Calculated properties

We ran PBEsol on the La-Co-Bi compound La3Co3Bi [No. 176] and found that its V/N is 23.7 Å³ per atom.
When the (100) facet of barium titanium selenide (Ba2TiSe4) [No. 139] (7.4 Å film) is calculated with optB88-vdW (remark: doubtful: it includes the strain energy of another functional's geometry), the γ_surf is 0.59 J m-2.